At the HSE06 at r2SCAN's lattice level, the vacancy–sulfur complex (V$_\text{As}$–S$_\text{As}$) in CuAu-I ordered GaInAs$_2$ (space group P$\bar{4}$m2) (ordered alloy with In and Ga on alternating (001) layers, whereas the actual alloy is largely random, charge 0, local symmetry C1) shows a S–Ga separation averaged over 2 neighbours of the defect's sulfur atom (64-site supercell, single-k-point sampling) of 2.421 Å.